Computed values

crystal & case & theory & remark & result \\
\hline
In$_{0.5}$Ga$_{0.5}$As(110) (clean surface) & surface Ga atom (bonded to 3 As, and to N of the adsorbate; 0.6 Å below the adsorbate-free surface's top heavy atom) beside intact adsorbed N2H4, areal coverage of 0.69 per square nanometer & r2SCAN on r2SCAN+rVV10 geometries & the alloy is an ordered stand-in & atoms-in-molecules (AIM) charge on Ga in the ground state 0.83 e; final-state partial charge on Ga from Bader analysis, including the charge of the core hole 0.77 e \\
monoclinic Ga$_2$O$_3$ & Be$_\text{Ga}$–S$_\text{O}$ center, charge -1, on the Ga site with 4 O at 1.84 to 1.87 Å and the O site with 3 Ga at 1.84 to 1.94 Å, atom: Ga with 5 O at 1.94 to 2.11 Å and 1 S at 2.26 Å, 2.3 Å from the defect & r2SCAN & - & QTAIM atomic charge of Ga in the ground state 1.87 e; change in Ga Bader charge relative to the perfect crystal -0.13 e \\